{"compound": "gas-phase dissociative electron attachment e⁻ + Se(NHMe)(NEtMe) → Se(NEtMe) + NHMe⁻", "method": "PBE0-D3(BJ)//ωB97X-D3(BJ)", "remark": "not checked against measurements", "thermochemical threshold at 0 K [eV]": 1.65}
{"compound": "gas-phase dissociative electron attachment e⁻ + CoCp(C2Me2)(CO) → CoCp(CO)⁻ + MeC≡CMe", "system": "C2Me2: 2-butyne", "method": "r²SCAN-D4//ωB97X-D3(BJ)", "remark": "not checked against measurements; the double hybrid and the other functionals disagree", "thermochemical threshold at 0 K [eV]": 0.25}
{"compound": "gas-phase dissociative electron attachment e⁻ + Ti(MeCp)H3 → Ti(MeCp)H2⁻ + H", "method": "ωB97M-V//ωB97X-D3(BJ)", "remark": "not checked against measurements; unsure, as CCSD(T) disagrees", "thermochemical threshold at 0 K [eV]": 1.36}
{"compound": "gas-phase dissociative ionization e⁻ + MnCp(CO)(NCMe) → MnCp(NCMe) + CO⁺ + 2 e⁻", "system": "NCMe: acetonitrile", "method": "r²SCAN-D4//ωB97X-D3(BJ)", "remark": "not checked against measurements; a ground state's spin is unsure", "thermochemical threshold at 0 K [eV]": 14.67}
{"compound": "gas-phase dissociative ionization e⁻ + Mg(OH)(acac) → Mg(acac)⁺ + OH + 2 e⁻", "system": "acac: acetylacetonato", "method": "r²SCAN-D4//ωB97X-D3(BJ)", "remark": "not checked against measurements", "thermochemical threshold at 0 K [eV]": 10.73}
{"compound": "gas-phase electron-impact dissociation of the THF adduct TiCl₄(THF) into the ion pair TiCl₃(THF)⁺/Cl⁻", "system": "thf: tetrahydrofuran", "method": "r²SCAN-D4//ωB97X-D3(BJ)", "remark": "not checked against measurements", "thermochemical threshold at 0 K [eV]": 6.51}
{"compound": "gas-phase dissociative ionization e⁻ + VCp(OH) → V(OH) + Cp⁺ + 2 e⁻", "method": "ωB97M-V//ωB97X-D3(BJ)", "remark": "not checked against measurements; unsure, as CCSD(T) disagrees", "thermochemical threshold at 0 K [eV]": 12.90}
{"compound": "F atom elimination upon electron attachment to isolated TaF₅(PH₃) yielding TaF₄(PH₃)⁻ as fragments held weakly together", "method": "CCSD(T)//ωB97X-D3(BJ)", "remark": "not checked against measurements", "thermochemical threshold at 0 K [eV]": 4.41}
{"compound": "gas-phase dissociative ionization e⁻ + SiCl3(NEt2) → SiCl3 + NEt2⁺ (rearranged) + 2 e⁻", "method": "CCSD(T)//ωB97X-D3(BJ)", "remark": "not checked against measurements", "thermochemical threshold at 0 K [eV]": 9.38}
{"compound": "electron-induced breakup of a free Cr(C₆H₆) molecule into atomic chromium, the C₆H₆⁺ cation and 2 outgoing electrons", "method": "B2GP-PLYP-D3(BJ)//ωB97X-D3(BJ)", "remark": "not checked against measurements", "thermochemical threshold at 0 K [eV]": 9.40}
{"compound": "gas-phase dissociative ionization e⁻ + MnCp(CO)(N2) → MnCp(N2) + CO⁺ + 2 e⁻", "method": "ωB97M-V//ωB97X-D3(BJ)", "remark": "not checked against measurements; a ground state's spin is unsure", "thermochemical threshold at 0 K [eV]": 15.17}
{"compound": "the gas-phase dissociative ionization e⁻ + AlMe(NMe2)2 → AlMe(NMe2) + NMe2⁺ (rearranged) + 2 e⁻", "method": "B2GP-PLYP-D3(BJ)//ωB97X-D3(BJ)", "remark": "not checked against measurements", "thermochemical threshold at 0 K [eV]": 9.65}
{"compound": "gas-phase ion-pair formation e⁻ + BCl2(iPr-amd) → BCl2⁻ + iPr-amd⁺ (rearranged) + e⁻", "system": "iPr-amd: N,N'-diisopropylacetamidinato", "method": "B2GP-PLYP-D3(BJ)//ωB97X-D3(BJ)", "remark": "not checked against measurements", "thermochemical threshold at 0 K [eV]": 9.64}
{"compound": "gas-phase dissociative ionization e⁻ + GeMe(NMe2) → GeMe + NMe2⁺ (rearranged) + 2 e⁻", "method": "PBE0-D3(BJ)//ωB97X-D3(BJ)", "remark": "not checked against measurements", "thermochemical threshold at 0 K [eV]": 9.07}
{"compound": "gas-phase dissociative ionization e⁻ + Cr(CO)4(PMe3) → Cr(CO)3(PMe3)⁺ + CO + 2 e⁻", "method": "ωB97M-V//ωB97X-D3(BJ)", "remark": "not checked against measurements; far from the other functionals; a ground state's spin is unsure", "thermochemical threshold at 0 K [eV]": 7.04}
{"compound": "production of NCO⁻ plus As(NCO)₂ by dissociative attachment of a free electron to vapor-phase As(NCO)₃", "method": "CCSD(T)//ωB97X-D3(BJ)", "remark": "not checked against measurements", "thermochemical threshold at 0 K [eV]": -0.24}
{"compound": "gas-phase dissociative ionization e⁻ + YCp2H → YCp2 + H⁺ + 2 e⁻", "method": "ωB97M-V//ωB97X-D3(BJ)", "remark": "not checked against measurements", "thermochemical threshold at 0 K [eV]": 16.73}
{"compound": "the gas-phase dissociative ionization e⁻ + SeCl(NEt2) → Se(NEt2) + Cl⁺ + 2 e⁻", "method": "ωB97M-V//ωB97X-D3(BJ)", "remark": "not checked against measurements", "thermochemical threshold at 0 K [eV]": 15.53}
{"compound": "gas-phase ion-pair formation e⁻ + InCpMe2 → InCpMe⁺ + CH3⁻ + e⁻", "method": "CCSD(T)//ωB97X-D3(BJ)", "remark": "not checked against measurements", "thermochemical threshold at 0 K [eV]": 8.29}
{"compound": "gas-phase ion-pair formation e⁻ + TaCl4(Me-amd) → TaCl4⁺ + Me-amd⁻ + e⁻", "system": "Me-amd: N,N'-dimethylacetamidinato", "method": "B2GP-PLYP-D3(BJ)//ωB97X-D3(BJ)", "remark": "not checked against measurements", "thermochemical threshold at 0 K [eV]": 9.68}
{"compound": "gas-phase dissociative ionization e⁻ + Co(C2Me2)(CO)2(NO) → Co(CO)2(NO)⁺ + MeC≡CMe + 2 e⁻", "system": "C2Me2: 2-butyne", "method": "ωB97M-V//ωB97X-D3(BJ)", "remark": "not checked against measurements; far from the other functionals; spin-contaminated", "thermochemical threshold at 0 K [eV]": 8.09}
{"compound": "gas-phase ion-pair formation e⁻ + CuH(vtms) → Cu(vtms)⁺ (rearranged) + H⁻ + e⁻", "system": "vtms: vinyltrimethylsilane", "method": "CCSD(T)//ωB97X-D3(BJ)", "remark": "not checked against measurements", "thermochemical threshold at 0 K [eV]": 8.25}
{"compound": "the gas-phase dissociative ionization e⁻ + Ti(C5Me5)H3 → TiH3 + C5Me5⁺ + 2 e⁻", "method": "ωB97M-V//ωB97X-D3(BJ)", "remark": "not checked against measurements", "thermochemical threshold at 0 K [eV]": 10.63}
{"compound": "gas-phase dissociative electron attachment e⁻ + Ni(CO)2(NCMe) → Ni(CO)(NCMe)⁻ (rearranged) + CO", "system": "NCMe: acetonitrile", "method": "CCSD(T)//ωB97X-D3(BJ)", "remark": "not checked against measurements; some of this molecule's thresholds have a large triples correction; spin-contaminated", "thermochemical threshold at 0 K [eV]": 0.91}